compound & space group & case & theory & remark & result & measured \\
\hline
Co(335) & Fm-3m & vicinal to (111), no surface reconstruction & r2SCAN+rVV10 on rescaled PBEsol geometries & not checked against measurements & E_surf 2.95 J m⁻² & Co (Fm-3m): mean surface energy 2.282 J/m² (high temperature, near melting point) \\
substrate-free HfO2 film with a thickness of 4 cation layers, cut parallel to the (100) plane of the polar Pca21 crystal & - & polar axis along c, 2 H2O adsorbed on each surface per 25 Å² cell & r2SCAN on r2SCAN+rVV10 geometries & the same calculation in r2SCAN+rVV10 missed its lab check & E_surf (mean of both faces, relative to the crystal and free H2O at 0 K) -0.10 J m⁻² & - \\
a free-standing (211) film of 5 cation layers cut from antipolar orthorhombic (Pbca) Hf0.5Zr0.5O2 & - & indexed on a 10.0 × 5.2 × 5.1 Å cell, Hf and Zr in alternate planes, at -3% biaxial strain, bare & r2SCAN+rVV10 & not checked against measurements & E_surf (mean of both faces, relative to the equally strained crystal) 1.39 J m⁻²; excess energy over the strain-free bulk monoclinic polymorph (P21/c) 477.0 meV per cation; energy of the corresponding bulk at the same strain with respect to unstrained monoclinic (P21/c) bulk 108.2 meV per cation; abs(E_vac(top face) − E_vac(bottom face)) 0.67 eV & - \\
a free-standing (011) film of 8 cation layers cut from non-polar orthorhombic (Pbcn) ZrO2 & - & indexed on a 5.0 × 5.6 × 5.2 Å cell, bare & one-shot HSE06 on r2SCAN+rVV10 orbitals and geometries & not checked against measurements; the Pbcn crystal isn't quite a minimum; it may have no barrier to the lower form; only metastable & E_surf (mean of both faces) 1.63 J m⁻² & - \\